First-principles data

* ilmenite-type MgSnO3, uniaxially strained by +1.5% along [0001], zero transverse strain: PBEsol mean nearest-neighbour (NN) spacing 2.052 Å, minimum first-shell coordination distance d_min of Sn 2.047 Å, first-shell Sn bond distance (max.) 2.143 Å
* NbSn2SSe5, 2D slab: PBE mean nearest-neighbour (NN) spacing 2.607 Å, thickness between the outermost atoms 3.380 Å, length of lattice vector a 3.721 Å, cell parameter along the b axis 20.21 Å, ⟨d⟩ from the Nb site to its 6 NNs 2.626 Å
* L12 Pd3Pt, fixed Pd3Fe cell: PBE mean nearest-neighbour (NN) spacing 2.749 Å, ⟨d⟩ from the Pt site to its 12 NNs 2.749 Å
* AgLaNCl [R3m], +3% biaxial strain in the (0001) plane, other dimensions held: PBEsol mean nearest-neighbour (NN) spacing 2.621 Å, minimum first-shell coordination distance d_min of Cl 3.022 Å, first-shell Cl bond distance (max.) 3.150 Å
* W3Ti [Cmmm, no. 65], fixed W3Mo cell: PBEsol mean nearest-neighbour (NN) spacing 2.723 Å, ⟨d⟩ from the Ti site to its 8 NNs 2.732 Å
* In2PBi [R3m, no. 160], uniaxially strained by -2.4% along [11-20], zero transverse strain: PBEsol mean nearest-neighbour (NN) spacing 2.623 Å, minimum first-shell coordination distance d_min of Bi 2.811 Å, first-shell Bi bond distance (max.) 2.896 Å
* Ti2CrN3 [Immm, no. 71], +1.5% [100]/[010] shear strain: PBE mean nearest-neighbour (NN) spacing 2.080 Å, minimum first-shell coordination distance d_min of N 2.070 Å, first-shell N bond distance (max.) 2.153 Å
* tetragonal NbRu, +3.6% [110]/[001] shear strain: PBE mean nearest-neighbour (NN) spacing 2.704 Å, minimum first-shell coordination distance d_min of Ru 2.704 Å, first-shell Ru bond distance (max.) 3.414 Å